{"formula": "Nb2VRh", "sg": "P4/mmm", "case": "+4.5% biaxial strain in the (001) plane, other dimensions held", "xc": "SG4", "remark": "without LO-TO splitting", "highest Γ-point phonon frequency [cm⁻¹]": 244}
{"formula": "NaKInGaF6", "sg": "No. 216", "xc": "MS1", "remark": "doubtful", "hole effective mass mh* harmonically averaged over directions [m₀]": 1.684}